Simulation summary

| Formula | Symmetry | Case | Theory | Remark | Result |
|---|---|---|---|---|---|
| ordered Hf0.5Zr0.5O2 | Pc, no. 7 | Mg-for-Hf substitution paired with a Ta-for-Hf substitution (Mg_Hf–Ta_Hf), chemically ordered alloy, most stable configuration at every charge state | r2SCAN meta-GGA | the supercell may bias an open shell's anisotropy; not checked against measurements | slope of the formation energy with tensile biaxial strain in the (001) plane (charge -2, Fermi level at the valence band top) 17 meV/%; slope of the formation energy with tensile strain under uniaxial stress along [100] (charge -2, Fermi level at the valence band top) 47 meV/% |
| Mo3Si | Pm-3n, no. 223 | Cu-for-Mo substitution (Cu_Mo) | PBEsol on r2SCAN geometries | not checked against measurements | solution energy (against bulk Cu and bulk Mo) 1.95 eV |
| pristine Si(100) in the p(2×2) buckled-dimer reconstruction after an uptake of 13.5 Br atoms nm⁻² | - | recoil ejection of Br from the surface, momentum imparted along the outward normal to the topmost atom, Br, held to the surface by 1 Br-Si bond, 1.18 nm² surface cell at 0 K | r2SCAN meta-GGA | Bader's method divides the host's own bonds unreliably | mean Bader charge of the Si bonded to it (before the kick) 1.90 e |
| gaseous Co(SiCl3)Cl | - | - | ωB97M-V//ωB97X-D3(BJ) | a ground state's spin is unsure | energy of the doublet relative to the quartet 25.4 kJ/mol |
| fluorinated bixbyite-type Y2O3(111) with 3.1 F atoms/nm² in bridge sites | - | C atom (in C2H3O2; bonded to 2 O and C) of reacted acetic acid (split into C2H3O2 (on Y) and H (on O)), surface concentration Γ = 0.52 nm⁻² | PBEsol ΔSCF on r2SCAN+rVV10 geometries | its lab check passed, but had no case like this; other products may be lower; less sure, as electrons probably drifted into a level that the hole pulls down | core-level C 1s binding energy (from the vacuum level of the adsorbate-free surface, calibrated to one measured line) 293.39 eV |
| 4H-SiC | - | B-for-C substitution paired with a Mg-for-Si substitution (B_C–Mg_Si), C(k) and Si(k) sites, spin moment 2 μB in the +1 charge state and 1 μB in the 0 charge state, with the 0 state in a metastable geometry | DD-r2SCAN + one-dimensional multiphonon theory with HSE06 coupling | one charge is never the lowest (negative U); from an extrapolated curve; other routes probably dominate; such values missed their lab check badly, and real capture can be far faster | direct multiphonon capture cross-section at 300 K (electron capture at charge +1) 4e-17 cm² |
| adsorbate-free W (110) facet | - | Al atom (in CH3Al; bonded to C, and to 4 W of the surface) of the adsorbed product of the step AlMe2* → AlMe* + Me* (earlier: AlMe3 monomer dissociates at its bond to Me), surface concentration Γ = 0.88 nm⁻² | r2SCAN ΔSCF on r2SCAN+rVV10 geometries | its lab check passed, but had no case like this; its calibration, in a metal, may not carry over; the product may have lower forms | core-level Al 2p3/2 binding energy (from the Fermi level, calibrated to one measured line) 71.81 eV |
| reaction Zr(MeCp)2(CH3)* → Zr(MeCp)2* + CH3* on Al-terminated D023-ZrAl3(110) | - | - | harmonic transition-state theory on optB88-vdW//rev-vdW-DF2 | the same calculation in rev-vdW-DF2 missed its lab check on barriers | log10 of the forward rate constant in s⁻¹ (200 °C) 6.3; log10 of the forward rate constant in s⁻¹ (300 °C) 7.5; log10 of the forward rate constant in s⁻¹ (400 °C) 8.3; log10 of the backward rate constant in s⁻¹ (300 °C, per site at unit coverages) 5.5 |